Computed values

[PET-MAD-S 1.6 (machine-learned potential)] Ti6Ni16Ge7 (titanium nickel germanide) (Fm-3m, #225), +3.6% biaxial strain in the (110) plane: strain energy per atom = 28.35 meV/atom, average of the two in-plane principal stresses (tension taken as positive) = 9.596 GPa
[DFT-PBE] tetragonal perovskite TiPbO3, -0.75% uniaxial strain along [110]: strain energy per atom = 0.398 meV/atom, applied uniaxial stress (σ > 0 for tension) = -1.256 GPa
[SevenNet-l3i5 (machine-learned potential)] Ti-Nb-W-Co compound Ti2NbWCo8 (Pmm2, #25), +1% biaxial strain in the (010) plane: strain energy per atom = 2.616 meV/atom, average of the two in-plane principal stresses (tension taken as positive) = 3.301 GPa
[SevenNet-0 (machine-learned potential)] CoNb3S6 (cobalt niobium sulfide) (P6_322, #182), -3% biaxial strain in the (0001) plane: strain energy per atom = 24.04 meV/atom, average of the two in-plane principal stresses (tension taken as positive) = -8.084 GPa
[DFT-PBE] ordered Ge0.75Si0.25O2 (P2, #3), +3% uniaxial strain along [100]: strain energy per atom = 7.320 meV/atom, applied uniaxial stress (σ > 0 for tension) = 8.919 GPa
[DFT-PBEsol] In6PAs5 (Pm, #6), +3% shear strain between [001] and [100]: strain energy per atom = 1.786 meV/atom, shear component of the stress tensor = 0.695 GPa
[PET-MAD-S 1.6 (machine-learned potential)] Hf4CN3 (Pm-3m), -1% biaxial strain in the (001) plane: strain energy per atom = 4.828 meV/atom, average of the two in-plane principal stresses (tension taken as positive) = -6.674 GPa
[PET-MAD-S 1.6+D3(BJ) (machine-learned potential)] In3GaSe3S (P3m1), +1.5% biaxial strain in the (0001) plane: strain energy per atom = 3.553 meV/atom, average of the two in-plane principal stresses (tension taken as positive) = 1.346 GPa